DFT results

Task: estimate the r2SCAN+rVV10 result for a freestanding ZrO2 membrane with (-111) faces and 6 cation layers, derived from the monoclinic P21/c polymorph (bare, defects per 44 Å²: 2 Gd on Zr and 1 V_O, dopant position: cation layer 2 (surface = 1)) (remark: not checked against measurements; includes a move of the O vacancy to the surface).
Answer: minimum Gd–oxygen vacancy separation 4.60 Å